compound & symmetry & system & method & result \\
\hline
Ba$_2$Cu$_4$GeSb$_3$ & C222, orthorhombic & Pb replacing Sb (Pb$_{Sb}$) (4-fold site), site fraction 1/9 & r2SCAN+SOC & electronic density of states near the Fermi level (within about 0.4 eV) 0.348 states/eV per atom \\
Pt$_3$Au$_2$Cu$_4$ & C2/m, monoclinic & neutral Pt-on-Cu antisite defect (Pt$_{Cu}$) (next to 3 Au, 3 Cu and 6 Pt), 36-atom host supercell & DFT-PBEsol & electronic density of states near the Fermi level (within about 0.4 eV) 0.522 states/eV per atom \\
Ta$_7$WC$_4$ & Pm, monoclinic & - & HSE12s & electronic density of states near the Fermi level (within about 0.4 eV) 0.265 states/eV per atom \\
La3Pt2Si4 & C2/m & - & DFT-HSE06 & electronic density of states near the Fermi level (within about 0.4 eV) 0.446 states/eV per atom \\
Ca2Rh4InSb3 & C222 & Ge substituting for Sb (5-fold site), 1 in 9 & r2SCAN+SOC & electronic density of states near the Fermi level (within about 0.4 eV) 0.547 states/eV per atom \\
Mg$_4$AuCu & I422, tetragonal & neutral Mg-on-Cu antisite defect (Mg$_{Cu}$), 48-atom host supercell & r2SCAN+SOC & electronic density of states near the Fermi level (within about 0.4 eV) 0.328 states/eV per atom \\
YNi$_4$As$_2$ & P4$_2$/mnm, tetragonal & neutral vacant As site (Vac$_{As}$), 28-atom host supercell & r2SCAN+rVV10 & electronic density of states near the Fermi level (within about 0.4 eV) 0.791 states/eV per atom \\
Mn$_3$ReAl$_2$ & Amm2, orthorhombic & - & SOGGA & electronic density of states near the Fermi level (within about 0.4 eV) 0.683 states/eV per atom; mixing energy relative to Mn$_2$Al and Re$_2$Al in the I4/mmm structure 21.77 meV per atom \\
Ba$_2$SrZn$_2$Ga$_2$ & R$\bar{3}$m, rhombohedral & neutral Ba-on-Sr antisite defect (Ba$_{Sr}$), 28-atom host supercell & DFT-r2SCAN & electronic density of states near the Fermi level (within about 0.4 eV) 0.796 states/eV per atom \\
rock-salt hafnium monocarbide & Fm$\bar{3}$m, cubic & F replacing C (F$_{C}$), 12.5% F-doped & DFT-PBEsol & electronic density of states near the Fermi level (within about 0.4 eV) 0.235 states/eV per atom \\
MoAl$_5$ & P6$_3$22, hexagonal & Pd replacing Al (Pd$_{Al}$) (site 3 of 3), site fraction 1/40 & r2SCAN+D3(BJ)-ATM & electronic density of states near the Fermi level (within about 0.4 eV) 0.229 states/eV per atom \\
La$_2$Cu$_4$ZnSi$_3$ & C222, orthorhombic & As replacing Si (As$_{Si}$) (4-fold site), site fraction 1/9 & DFT-PBEsol & electronic density of states near the Fermi level (within about 0.4 eV) 0.423 states/eV per atom \\